Calculated properties

Crystal	Space group	Method	Remark	Enthalpy of mixing ΔH_mix from the P21/m end members MoTe2 and WTe2 [meV atom⁻¹]
MoWTe4	Pmn21	HSE06+D3(BJ)	doubtful: the cell's symmetry or starting geometry may have kept it from a lower structure	0.405